Within DFT-HSE06, interstitial Mo in rhombohedral Sb2Te3 (R-3m) (remark: this charge state isn't settled) is found to have a distance from the Mo atom to its nearest neighbour, Sb (charge +2) of 2.75 Å and a distance from the Mo atom to its nearest neighbour, Te (charge 0) of 2.45 Å. Within r2SCAN+rVV10, the point defect Mo_Ga in zinc-blende gallium antimonide (F-43m, no. 216) is found to have a distance from the Mo atom to its nearest neighbour, Sb (charge +1) of 2.68 Å, a displacement of the Mo atom from the lattice site (charge +1) of 0.16 Å, a distance from the Mo atom to its nearest neighbour, Sb (charge 0) of 2.68 Å and a displacement of the Mo atom from the lattice site (charge 0) of 0.04 Å. The point defect Mo_i in zinc-blende indium antimonide (F-43m, no. 216) was studied in DFT-HSE06 (remark: this charge state isn't settled), where its distance from the Mo atom to its nearest neighbour, Sb (charge +1) equals 2.87 Å.